Computed values

Crystal	Space group	System	Functional	Remark	Result	expt.
Ca2Pt2Pd2P3	I-4m2	(100) surface, 6.1 Å film	PBEsol	-	avg. NN distance rNN 2.453 Å; separation of the film's two opposite outermost atomic planes 4.385 Å; shortest interatomic distance 2.229 Å	-
Sc2Ni6Si	-	(100) film, about 8 Å thick (on the ordered crystal's own axes), with Pt for the outermost Ni	HSEsol	-	work function φ 4.60 eV	-
zincblende CdSe	-	-	HSE06	-	calculated energy band gap 1.47 eV	band gap 1.7 eV (zincblende, 300 K)
PtPdAgAl	P4mm	neutral Pt-on-Al antisite, 32-atom cell, from the pure elements	PET-OMAD-S (machine-learned potential)	-	formation enthalpy 2.16 eV	-
ZnSr2GeN	P-1	V_{Ge}^0 defect, 30-atom supercell, elemental reference states	HSE06	doubtful: it includes the strain energy of another functional's geometry	formation enthalpy -0.23 eV	-
(110)-oriented Ni2PdSc3 surface	P4/mmm	6.7 Å slab	WC	-	work function φ 3.10 eV	-
GaAlZn2Ag2Se6	P1	-	BEEF-vdW	doubtful: the gap is so narrow that the bands may be inverted	hole effective mass (harmonic mean over directions) 0.944 mₑ	-
permingeatite (Cu3SbSe4)	-	In_{Sb} defect, substitution level 1/4	r²SCAN+SOC	-	electronic density of states near the Fermi level (within about 0.4 eV) 0.400 states/eV per atom	-
In3Al2Sb5	I-4m2	(100) surface, 9.0 Å film	r²SCAN+D3(BJ)	-	valence band maximum below the vacuum level 4.82 eV	-
(100)-oriented CuMgCa surface	P4/nmm	12.7 Å slab	SG4	-	work function φ 3.18 eV	-
SnGeSi2O8	P2/m	Sb_{Sn} defect, substitution level 1/4	PBEsol	-	energy of substitution 2.48 eV	-
(110)-oriented GaTi3C surface	C2/m	11.8 Å slab	LDA	-	electronic density of states near the Fermi level (within about 0.2 eV) 0.830 states/eV per atom	-
HfZnO3	Pnma	-	PBEsol	-	average electron effective mass 0.35 mₑ	-
Mn2CaNP	Cmcm	-	PET-OMat-S (machine-learned potential)	-	softest optical mode frequency at q = 0 (negative if unstable) 166.0 cm^-1	-
Pd9Te16N2	R3m	large pair separation	r2SCAN	-	unit-cell edge length a 11.82 Å; unit-cell edge length c 16.04 Å; d_min(N–N) 5.455 Å	-
In2Pd4LaSr9	C2/m	large pair separation	PBEsol	doubtful	defect pairing energy (negative when pairing is favourable) 0.072 eV	-
Pt3Ni2Pd4	Fmm2	-	HISS	-	electronic density of states near the Fermi level (within about 0.4 eV) 0.352 states/eV per atom; spin polarization near the Fermi level -34.12 %; highest spin moment of any atom 1.482 Bohr magnetons	-
Sr2TeSeV4O16	C2/m	-	r²SCAN+rVV10	-	mean atomic volume 14.7 A^3/atom	-
Sc8Se	P-62m	Sc_{i}^0 defect, 27-atom supercell, Se-rich conditions	r2SCAN	-	formation enthalpy 3.24 eV	-
Ga3InN2As2	Cmm2	O_{N} defect, substitution level 1/8	PBEsol	-	electronic density of states near the Fermi level (within about 0.4 eV) 0.103 states/eV per atom	-
Co4WV3Ge4	Pm	-	BLYP	doubtful: it includes the strain energy of another functional's geometry	heat of formation -0.04 eV/atom	-
CoSb2O6	P-31m	-	PBEsol	not the ground state	Voigt–Reuss–Hill shear modulus 58.51 GPa; VRH Young's modulus 154.8 GPa; C11 291.5 GPa; C12 159.3 GPa; C13 83.62 GPa; C33 164.7 GPa	-
(100)-oriented CrNa2KO4 surface	I-42m	14.4 Å slab	r2SCAN	-	avg. NN distance rNN 1.964 Å; separation of the film's two opposite outermost atomic planes 13.33 Å; shortest interatomic distance 1.662 Å	-
(001)-oriented CoS2Cl2 surface	C2/m	7.0 Å slab	r²SCAN+rVV10	doubtful: a missing or small moment may come from starting with too little spin, or none	work function φ 6.07 eV	-
(110)-oriented PdRhLa2Ge4 surface	Amm2	6.2 Å slab	HSE06	-	calculated energy band gap 0.00 eV	-
In3RhCa3Ge2	-	film, in (10-10) orientation,, roughly 13 angstroms thick, using the ordered phase's crystallographic axes	PBEsol	-	work function φ 3.22 eV	-
Pd2Ca2Si	Fdd2	Ta_{Ca} defect, substitution level 1/12	PBEsol	-	energy of substitution 3.16 eV	-
(100)-oriented ordered Cd0.5Hg0.5S surface	Pna21	7.2 Å slab	TASK	-	EA 3.82 eV	-
Sn2SeSO10	C2	-	PBEsol	-	transverse sound velocity vt of the polycrystalline aggregate 2.542 km s⁻¹; θD from elastic constants 351.7 K	-
(11-20)-oriented Al5NiCo2Ru2 surface	R-3m	8.2 Å slab	PBEsol	-	E_surf 2.46 J/m^2	-
Fe7Co	I4/mmm	(100) surface, 9.9 Å film	MS0	-	electronic density of states near the Fermi level (within about 0.2 eV) 0.763 states/eV per atom; highest spin moment of any atom 2.867 Bohr magnetons	-
(11-20)-oriented AlCu4Pt3 surface	R3m	6.8 Å slab	EAM (force field)	-	E_surf 1.91 J/m^2	-